a 4-layer stack of WSi2N4 in AbBcBbA BcCaCcB AbBcBbA BcCaCcB stacking, sites lettered from the bottom, anions in capitals
functional: r²SCAN+rVV10
interlayer spacing between layers 1 and 2 from the bottom (nearest atomic planes): 2.996 Å
interlayer spacing between layers 2 and 3 from the bottom (nearest atomic planes): 2.992 Å
interlayer spacing between layers 3 and 4 from the bottom (nearest atomic planes): 2.996 Å

5-layer stack of WSe2 in AbA BcB CbC BcB CaC stacking, stacking sequence read from the bottom up, capital letters denote anions
functional: LDA
remark: not checked against measurements
interlayer spacing between layers 1 and 2 from the bottom (nearest atomic planes): 3.081 Å
interlayer spacing between layers 2 and 3 from the bottom (nearest atomic planes): 3.072 Å
interlayer spacing between layers 3 and 4 from the bottom (nearest atomic planes): 3.074 Å
interlayer spacing between layers 4 and 5 from the bottom (nearest atomic planes): 3.083 Å

5-layer stack of MoS2 in AbA CaC AbA BcB CbC stacking, stacking sequence read from the bottom up, capital letters denote anions
functional: optB86b-vdW
remark: not checked against measurements
interlayer spacing between layers 1 and 2 from the bottom (nearest atomic planes): 3.037 Å
interlayer spacing between layers 2 and 3 from the bottom (nearest atomic planes): 3.036 Å
interlayer spacing between layers 3 and 4 from the bottom (nearest atomic planes): 3.035 Å
interlayer spacing between layers 4 and 5 from the bottom (nearest atomic planes): 3.059 Å

5-layer stack of WS2 in AbA BcB AbA BcB CbC stacking, stacking sequence read from the bottom up, capital letters denote anions
functional: r²SCAN+rVV10
interlayer spacing between layers 1 and 2 from the bottom (nearest atomic planes): 3.129 Å
interlayer spacing between layers 2 and 3 from the bottom (nearest atomic planes): 3.120 Å
interlayer spacing between layers 3 and 4 from the bottom (nearest atomic planes): 3.119 Å
interlayer spacing between layers 4 and 5 from the bottom (nearest atomic planes): 3.136 Å

a stack of α-In2Se3-type In2S3 (fourfold side down), α-In2Se3-type In2S3 (fourfold side up) and α-In2Se3-type In2S3 (fourfold side down) (bottom to top) in AbBcA BcAaB AbBcA stacking, sites lettered from the bottom, anions in capitals
functional: r²SCAN+rVV10
remark: not checked against measurements
interlayer spacing between layers 1 and 2 from the bottom (nearest atomic planes): 2.957 Å
interlayer spacing between layers 2 and 3 from the bottom (nearest atomic planes): 3.051 Å

a 5-layer stack of BN in Ab Ba Ab Ba Ab stacking, sites lettered from the bottom, anions in capitals
functional: optB86b-vdW
remark: not checked against measurements
interlayer spacing between layers 1 and 2 from the bottom (nearest atomic planes): 3.270 Å
interlayer spacing between layers 2 and 3 from the bottom (nearest atomic planes): 3.259 Å
interlayer spacing between layers 3 and 4 from the bottom (nearest atomic planes): 3.259 Å
interlayer spacing between layers 4 and 5 from the bottom (nearest atomic planes): 3.270 Å

AbA BaB AbA-stacked MoS$_2$/WS$_2$/MoS$_2$ heterotrilayer, atomic planes listed from the bottom, A/B/C for anions, layers strained to share one in-plane unit cell
functional: optB86b-vdW
remark: not checked against measurements
interlayer spacing between layers 1 and 2 from the bottom (nearest atomic planes): 3.065 Å
interlayer spacing between layers 2 and 3 from the bottom (nearest atomic planes): 3.065 Å

a 4-layer stack of MoSe2 in AbA BcB CbC BcB stacking, sites lettered from the bottom, anions in capitals
functional: optB86b-vdW
remark: not checked against measurements
interlayer spacing between layers 1 and 2 from the bottom (nearest atomic planes): 3.166 Å
interlayer spacing between layers 2 and 3 from the bottom (nearest atomic planes): 3.174 Å
interlayer spacing between layers 3 and 4 from the bottom (nearest atomic planes): 3.173 Å

a stack of MoSe2, MoSe2 and WSe2 (bottom to top) in AbA BcB AbA stacking, sites lettered from the bottom, anions in capitals, strained to a common lattice
functional: LDA
remark: not checked against measurements
interlayer spacing between layers 1 and 2 from the bottom (nearest atomic planes): 3.039 Å
interlayer spacing between layers 2 and 3 from the bottom (nearest atomic planes): 3.056 Å

a 4-layer stack of InSe in AbbA BaaB AbbA BaaB stacking, sites lettered from the bottom, anions in capitals
functional: rev-vdW-DF2
remark: not checked against measurements
interlayer spacing between layers 1 and 2 from the bottom (nearest atomic planes): 3.075 Å
interlayer spacing between layers 2 and 3 from the bottom (nearest atomic planes): 3.069 Å
interlayer spacing between layers 3 and 4 from the bottom (nearest atomic planes): 3.075 Å

3-layer stack of GaSe in AbbA CaaC AbbA stacking, stacking sequence read from the bottom up, capital letters denote anions
functional: LDA
remark: not checked against measurements
interlayer spacing between layers 1 and 2 from the bottom (nearest atomic planes): 3.097 Å
interlayer spacing between layers 2 and 3 from the bottom (nearest atomic planes): 3.097 Å

a stack of α-In2Se3-type Ga2Se3 (fourfold side down), α-In2Se3-type Ga2Se3 (fourfold side down) and α-In2Se3-type Ga2Se3 (fourfold side up) (bottom to top) in AbBcA BcCaB CbAaC stacking, sites lettered from the bottom, anions in capitals
functional: optB86b-vdW
remark: not checked against measurements; rough, as the gap is nearly or fully closed
interlayer spacing between layers 1 and 2 from the bottom (nearest atomic planes): 3.104 Å
interlayer spacing between layers 2 and 3 from the bottom (nearest atomic planes): 3.099 Å

4-layer stack of MoSi2N4 in AbBcBbA BcCaCcB AbBcBbA BcCaCcB stacking, stacking sequence read from the bottom up, capital letters denote anions
functional: r²SCAN+rVV10
interlayer spacing between layers 1 and 2 from the bottom (nearest atomic planes): 2.991 Å
interlayer spacing between layers 2 and 3 from the bottom (nearest atomic planes): 2.988 Å
interlayer spacing between layers 3 and 4 from the bottom (nearest atomic planes): 2.991 Å

4-layer stack of H-MoTe2 in AbA BcB AbA BaB stacking, stacking sequence read from the bottom up, capital letters denote anions
functional: LDA
remark: not checked against measurements
interlayer spacing between layers 1 and 2 from the bottom (nearest atomic planes): 3.334 Å
interlayer spacing between layers 2 and 3 from the bottom (nearest atomic planes): 3.344 Å
interlayer spacing between layers 3 and 4 from the bottom (nearest atomic planes): 3.285 Å